Simulation summary

With r2SCAN+rVV10, we obtain for LaTe in P63/mmc an E_f of -1.76 eV per atom. When LaTe (Fm-3m) is measured, the formation enthalpy is -279.2 kJ/mol, or -1.447 eV/atom (298 K, Knudsen effusion mass spectrometry).
Calculations on NiCoO(PO4) in Imma with r2SCAN yield a maximum atomic magnetic moment μ_max of 1.63 μB and a saturation magnetization of 0.00 T.
Calculations on PdSiBr7 in P-1 with HSE06 yield a theoretical minimum direct band gap of 1.52 eV.
Calculations on RbNbO3 in I4/mmm with r2SCAN yield a mass density of 2.20 g/cm³, an energy relative to the most stable decomposition products of 110 meV atom⁻¹ and an E_coh per atom of 5.76 eV per atom.
With r2SCAN, we obtain for BiCdO2Br in Cmcm a magnetic moment of 0.00 μB per atom.
Calculations on PoTe in P3221 with HSE06 yield a theoretical band gap of 0.39 eV.
Calculations on YMo3O6 in R3 with r2SCAN+U yield an E_f of -2.40 eV per atom.
Calculations on Be2AlB in Cmcm with r2SCAN yield an incompressibility of 133 GPa.
With r2SCAN, we obtain for KPbF3 in R3c a magnetic moment of 0.00 μB per atom.
With r2SCAN+rVV10, we obtain for Cs2Mn3Te4 in Ibam a shear modulus μ of 13 GPa and an E of 33 GPa.
With r2SCAN, we obtain for RbNaMn2N4 in R3 a volume per atom of 14.8 Å³/atom.
With r2SCAN+U+rVV10, we obtain for Sr3Fe2O5 in Immm a magnetic moment of 0.00 μB per atom.
With r2SCAN, we obtain for LuScCm2O6 in P21/c an E_f of -3.68 eV per atom.
Calculations on K2O in Fd-3m with HSE06 yield a theoretical band gap of 1.03 eV.
Calculations on Na2LuAuCl6 in P21/c with r2SCAN yield a volume per atom of 28.0 Å³/atom.
With PBE0, we obtain for WF3 in Pm-3m an E_f of -2.14 eV per atom.
With r2SCAN, we obtain for Sc3Cu2AuSi3 in P-62m an E_f of -0.70 eV per atom.
With spin-polarised G0W0 from r2SCAN, we obtain for Fe(SO4)F in C2/c (start: r²SCAN) an E(lowest empty d) − E_CBM (G0W0, r2SCAN starting point) of 0.00 eV.
Calculations on Ni(ClO2)(SeO4) in P-1 with r2SCAN+U yield an E_f of -0.58 eV per atom.
With r2SCAN+U+rVV10, we obtain for TlMnCl3 in Imma a theoretical minimum direct band gap of 4.44 eV.
With r2SCAN, we obtain for GdPd3B in Pm-3m (remark: the magnetic order is undecided) a magnetic moment of 0.00 μB per atom.
With PBE, we obtain for Cr3Mn4C3 in P63mc a maximum atomic magnetic moment μ_max of 0.96 μB, a saturation magnetization of 0.00 T, a magnitude of the spin polarization at the Fermi level of 0.0 % and an energy gain of the FM state over the most stable alternative spin configuration of -4 meV per magnetic atom.
With HSE06, we obtain for HgPdS2 in P21/c a theoretical minimum direct band gap of 1.86 eV.
Calculations on Ni9O8F2 in R-3m with r2SCAN+U yield a maximum atomic magnetic moment μ_max of 1.69 μB and a saturation magnetization of 0.00 T.